formula  space group  case  theory  remark  result
3C-SiC  F-43m  In substituting for Si, 1 in 27  PBEsol  doubtful: it includes the strain energy of another functional's geometry  ΔE_sub 4.46 eV
Zn₂MgCdS₂Se₂  No. 3  -  PBEsol  -  mean Zn–neighbor distance (4 nearest neighbors) 2.398 Å; mean Mg–neighbor distance (4 nearest neighbors) 2.498 Å